DFT results

| crystal | symmetry | functional | remark | bulk modulus K [GPa] |
|---|---|---|---|---|
| Ba2Y2O5 | C2/m | r²SCAN | - | 108 |
| Ca2ZrPbO6 | R3 | PBEsol | - | 136 |
| Sc10FeRu | P-1 | PET-OMat-S (machine-learned potential) | - | 59 |
| PtPdCu2 | Fm-3m | PBEsol | - | 206 |
| MgAu2AgAl2 | P-3m1 | PBEsol | - | 108 |
| Li2TeF6 | P312 | WC | - | 35 |
| Ru6Pt4CuNiAl4 | I4/mmm | PET-OMat-S (machine-learned potential) | - | 207 |
| Co2GaGe2 | P-3m1 | LDA | - | 163 |
| VPt5Ni6 | Immm | r²SCAN | - | 249 |
| In2SbSe | P4/mmm | PBEsol | - | 59 |
| ZnSnO3 | Pnc2 | rigid-ion Morse (force field) | - | 157 |
| MgHgS2 | Cm | PET-OMAD-S (machine-learned potential) | - | 53 |
| Ta2AgAl3 | P63/mmc | PBEsol | - | 166 |
| CaY4Pt5 | P4/mmm | PET-OMAD-S (machine-learned potential) | - | 99 |
| Sr2Ca3Bi2O2 | P-4m2 | LDA | - | 59 |
| Cs2MnI6 | Fm-3m | PET-OMat-S (machine-learned potential) | - | 6 |
| Sc5PS4 | Immm | MACE-MPA-0 (machine-learned potential) | - | 100 |
| Sr3Tl6AsP5 | Cm | PET-OMAD-S (machine-learned potential) | - | 44 |
| ZrNbPd12Sb2 | I4/mmm | PET-MAD-S 1.6 (machine-learned potential) | - | 142 |
| Ca4MgS5 | Immm | r²SCAN | - | 64 |
| CrMn2Ni | Fm-3m | r²SCAN | doubtful | 134 |
| Y3NiZn2 | P2/m | r²SCAN | - | 72 |
| NiB | Pnma | PBEsol | - | 282 |
| Fe7Co | Fmmm | PBEsol | doubtful | 227 |